{"formula": "the reaction Ru(cyclo[C(CH2CH3)CCHCHCH])(EtCp)* → Ru(EtCp)* + cyclo[C(CH2CH3)CCHCHCH]* on Ru(10-15)", "xc": "optB88-vdW//rev-vdW-DF2", "remark": "this method puts whole depositions too far uphill", "energy of reaction with all species adsorbed separately [eV]": -0.23}